Calculated properties

| formula | space group | case | functional | remark | result |
|---|---|---|---|---|---|
| Y5Ge3 | P63/mcm | - | BLYP | - | density of electronic states g(E) within roughly 0.4 eV on either side of the Fermi level 0.647 states/eV per atom |
| Ca2LaSbO6 | P21/c | (001) surface, 12.3 Å film | GGA-PBEsol | doubtful: the cells may differ in a second way, such as a distortion that only some of them made, so their differences needn't come from the stated change | calculated Eg (direct) 2.883 eV |
| trigonal TiMoSiC3 | No. 156 | Ge at the C position (Ge_{C}) (site 1 of 6), 1 in every 18 substituted | GGA-PBEsol | - | density of electronic states g(E) within roughly 0.4 eV on either side of the Fermi level 0.275 states/eV per atom |
| Li2TlAsI6 | - | (11-20) film, about 11 Å thick (on the ordered crystal's own axes), with Cl for the outermost I | HSE | doubtful: a label or description may not fit the structure that was computed | calculated Eg (direct) 2.458 eV |
| monoclinic TiTa5W6 | No. 12 | neutral missing W atom (v_{W}) (next to 6 Ta and 2 Ti), 24 atoms per supercell | HSE | - | density of electronic states g(E) within roughly 0.4 eV on either side of the Fermi level 0.827 states/eV per atom |
| orthorhombic TlCdBr3 | No. 62 | (001) surface, 15.2 Å thick film | WC | - | E_vac − E_CBM 3.4 eV |
| orthorhombic MnCo2 | No. 63 | - | GGA-PBEsol | - | Debye temperature derived from elastic moduli 639.0 K |
| tetragonal NbV4W5 | No. 123 | - | HSE | - | density of electronic states g(E) within roughly 0.2 eV on either side of the Fermi level 0.671 states/eV per atom |